According to GGA-PBEsol, beryllium zinc selenide (BeZn4Se5) in I-4, No. 82 has an electron effective mass of 0.12 m_e. At the SCAN level, VPtGa in F-43m shows an electron effective mass of 0.30 m_e.